At the PBEsol level, InGaAsP in R3m shows a volume per atom of 24.3 Å3/atom.
At the PET-OMAD-S (machine-learned potential) level, SrSnSe2 in R-3m shows a second-order elastic constant C44 of 41.16 GPa, a ν_VRH of 0.270, a polycrystalline longitudinal elastic wave velocity v_l of 3.966 km/s, a polycrystalline shear wave velocity of 2.226 km/s and a θ_D from elastic constants of 241.5 K.